With PBEsol ΔSCF on r2SCAN+rVV10 geometries, we obtain for a Si atom (in CH3Cl2Si; bonded to C and 2 Cl, and to O of the surface) of reacted SiMeCl3 (split into CH3Cl2Si (on Hf and O) and Cl (on Hf)) on clean monoclinic HfO2(-111) surface (at a coverage of 0.76/nm²) (remark: its lab check passed, but had no case like this; other products may be lower) a Si 2p3/2 BE (vs. E_vac of the adsorbate-free surface, one-point calibration to experiment) of 108.09 eV.
Calculations on the etch step (*O)3Si(OH) + H2O(g) + H2O(g) → (*O)2Si(OH)2 + *OH + H2O(g) (H2O breaking the Si-O back bond, with a second H2O as the proton's relay) on amorphous SiO2 surface with 1.4 free OH/nm² (reacting Si initially has O nearest neighbors at 1.62, 1.64, 1.64 and 1.66 Å and loses its bond to the one at 1.66 Å, 1.45 nm² cell) with HSE06-D3(BJ)//r2SCAN+rVV10 with a ωB97M-V cluster correction (remark: not checked against measurements; one patch of a glass that a learned potential made; one site of one small amorphous model; the surface is metastable, as it has a lower form) yield a total binding energy of the two coadsorbed reactants relative to the free molecules and surface (negative if bound) of -1.82 eV, a net energy change from isolated reactants to isolated products of -1.91 eV, a reaction energy from separated reactants to adsorbed products of -2.31 eV and a desorption energy of the gas-phase product of 0.39 eV.